First-principles data

formula  system  theory  remark  base-10 log of the elementary-step rate constant, in s⁻¹, from the adsorbed initial state at 100 °C  base-10 log of the elementary-step rate constant, in s⁻¹, from the adsorbed initial state at 200 °C  base-10 log of the elementary-step rate constant, in s⁻¹, from the adsorbed initial state at 300 °C  base-10 log of the elementary-step rate constant, in s⁻¹, from the adsorbed initial state at 400 °C
α-cristobalite SiO2(101) with a single-silanol density of 4.9 nm⁻²  reaction Y-O-H* + SiH(NMe2)3 → Y-O-SiH(NMe2)2* + HNMe2 (next cycle's ligand exchange; following O-H* + YCp3 → O-Y(C5H5)2* + CpH and then O-Y(C5H5)2* + H2O → O-Y(C5H5)(OH)* + CpH and then O-Y(C5H5)(OH)* + H2O → O-Y(OH)2* + CpH; the grafted Y is bonded to three O and one OH of the surface), slab area 1.63 nm² per cell  transition-state theory on r²SCAN+rVV10  this method missed its lab check on barriers; a barrierless path may exist; a higher saddle may lie on the way; a surface group had already gained or lost an atom, unlike in the equation; the reference surface relaxed to a lower form; the starting fragment isn't quite the equation's  -2.7  0.3  2.2  3.5